We ran LAK on r²SCAN geometries on a Ga atom (bonded to 5 O at 1.85 to 2.13 Å) in low-density a-InGaZnO₄ (ρ = 5.24 g/cm³) (non-defective cell, melt-quench realization 4) (remark: such values missed their lab check; a learned potential made the glass) and found that its quadrupole coupling C_Q of ⁷¹Ga is 19.9 MHz.